Computed values

wurtzite GaN (space group P63mc), Fe on Ga's site next to Li on Ga's site, charge 0, spin 5/2, about C1 symmetry, nucleus: Ga with 4 N at 1.93 to 1.96 Å, 3.2 Å from the atom with the most spin by PBEsol on HSE06 geometries (remark: the ground state is unsure; may be spin-contaminated; not a gapped ground state in this method) => ⁶⁹Ga quadrupole coupling constant 10.0 MHz, N↑ − N↓ in the atom's Voronoi cell 0.023 electrons
α-alumina (space group R-3c, #167), substitutional Ga on the Al site paired with substitutional N on the O site, charge +2, spin 1/2, about C1 symmetry, nucleus: Ga with 5 O at 1.82 to 2.13 Å, part of the defect, 2.64 Å from the atom with the most spin by r2SCAN on HSE06 geometries => ⁶⁹Ga quadrupole coupling constant 30.7 MHz, N↑ − N↓ in the atom's Voronoi cell 0.003 electrons
β-gallium oxide, substitutional Cl on the O site paired with substitutional Mg on the Ga site, charge +1, spin 1/2, on the O site with 3 Ga at a mean 1.91 Å and the Ga site with 6 O at a mean 2.00 Å, about C1 symmetry, nucleus: Ga with 4 O at 1.81 to 1.92 Å, 1.92 Å from the atom with the most spin by PBEsol on HSE06 geometries => ⁶⁹Ga quadrupole coupling constant 22.0 MHz, N↑ − N↓ in the atom's Voronoi cell -0.003 electrons
InGaZnO4 (IGZO) (space group P2/m, #10), substitutional Tc on the Ga site, Ga and Zn ordered in rows, charge 0, spin 2, about Cs symmetry, nucleus: Ga with 5 O at 1.84 to 2.23 Å, 3.41 Å from the atom with the most spin, mean of 2 alike by DFT-HSE06 => ⁶⁹Ga quadrupole coupling constant 16.4 MHz, η_EFG 0.43, N↑ − N↓ in the atom's Voronoi cell 0.012 electrons, Ns↑ − Ns↓ in the atom's PAW sphere 0.006 electrons, p-projected spin magnetization within the atom's PAW sphere 0.006 electrons, integrated d spin density inside the atomic PAW sphere 0.003 electrons
4H-silicon carbide, substitutional Ga on the Si site paired with H in an interstitial position, 4H polytype, charge -1, spin 1/2, on the quasi-cubic site of Si, about Cs symmetry, nucleus: Ga with 4 C at 1.99 to 2.01 Å, part of the defect, 2.42 Å from the atom with the most spin by r2SCAN on HSE06 geometries (remark: this charge is never the stable one) => ⁶⁹Ga quadrupole coupling constant -3.53 MHz, N↑ − N↓ in the atom's Voronoi cell 0.008 electrons
monoclinic zirconia (space group P21/c, #14), substitutional Ga on the Zr site, charge 0, spin 1/2, about C1 symmetry, nucleus: Ga with 6 O at 1.91 to 2.16 Å, part of the defect, 2.16 Å from the atom with the most spin by DFT-HSE06 (remark: a lower, rearranged state exists) => ⁶⁹Ga quadrupole coupling constant 24.3 MHz, η_EFG 0.42, N↑ − N↓ in the atom's Voronoi cell -0.007 electrons, Ns↑ − Ns↓ in the atom's PAW sphere -0.002 electrons, p-projected spin magnetization within the atom's PAW sphere -0.005 electrons, integrated d spin density inside the atomic PAW sphere -0.001 electrons